First-principles data

DFT-PBEsol gives BMg2 [#164] an electronic density of states near the Fermi level (within about 0.2 eV) of 0.317 states/eV per atom, a G_H of 39.70 GPa, an E_VRH of 99.24 GPa, a c11 of 180.4 GPa, a c12 of 30.50 GPa and a c13 of 23.73 GPa.
DFT-HSE06 predicts that CoRh2Ta [#123] has an electronic density of states near the Fermi level (within about 0.2 eV) of 0.344 states/eV per atom, an average Fermi velocity of 5.814 10⁵ m/s, a G_H of 166.9 GPa, an E_VRH of 419.2 GPa, a c11 of 447.0 GPa and a c12 of 190.0 GPa.
LAK gives Ta2VW [#123] an electronic density of states near the Fermi level (within about 0.2 eV) of 1.218 states/eV per atom and an average Fermi velocity of 4.690 10⁵ m/s.
DFT-HSE06 gives AgAl2BaGe [#107] an electronic density of states near the Fermi level (within about 0.2 eV) of 0.269 states/eV per atom.